Simulation summary

Crystal & Symmetry & System & Functional & Largest local spin magnetic moment μ$_{spin}$ [μ_B] \\
\hline
Eu$_4$Sb$_2$O & I4/mmm, no. 139 & - & DFT-HSE06 & 6.731 \\
MgMnF$_6$ & Fm$\bar{3}$m, no. 225 & spins up-down-up-down & DFT-HSE06 & 2.830 \\